Simulation summary

The (0001) facet of aluminum phosphide (AlP) (#166) (19.7 Å slab) was studied in GGA-PBE, where its work function equals 4.6 eV.